Compound  Symmetry  System  Method  Result  measured
cubic strontium titanate  Pm-3m  (001) plane strained biaxially by +1.6%, remaining dimensions unchanged  PW91  computed band-gap energy 1.73 eV  unstrained SrTiO3 (cubic perovskite, Pm-3m): band gap = 3.2 eV
O6 Sn5  P21/c  uniaxial [001] strain of +3.6%  GLLB-SC  average electron effective mass 0.65 mₑ  -
Ge2 Li7  Cmmm  lattice fixed to that of Li7Sn2  PET-OMAD-S (machine-learned potential)  bulk modulus 16 GPa  -
W2IrPt  Pmm2  -  PBEsol  lowest q = 0 optical phonon frequency ν_opt (minus sign if imaginary) 105.2 cm^-1  -